DFT results

formula	symmetry	theory	ρ [g/cm3]	energy relative to competing phases [meV per atom]	cohesion energy [eV per atom]	total density of states (TDOS) at EF [per eV per atom]
La8Zn7C8As	Cm	r2SCAN	5.97	43	4.83	0.66